Computed values

PET-MAD-S 1.6 (machine-learned potential) run on NbWGe2Si2 (C2/m) finished: lowest optical phonon at the zone centre (negative if imaginary) = 152.5 cm⁻¹
sX-LDA run on NaKPdC2 (P3m1) finished: lowest optical phonon at the zone centre (negative if imaginary) = 68.47 cm⁻¹
r2SCAN+D3(BJ) run on O1-nickel dioxide (P-3m1) finished: lowest optical phonon at the zone centre (negative if imaginary) = 532.8 cm⁻¹
r2SCAN run on Cd2SSe (Pmc2_1) finished: lowest optical phonon at the zone centre (negative if imaginary) = 35.10 cm⁻¹, mean lattice thermal conductivity at 300 K = 7.923 W/(m K), mean lattice thermal conductivity at 300 K with a single isotope of each element = 8.095 W/(m K)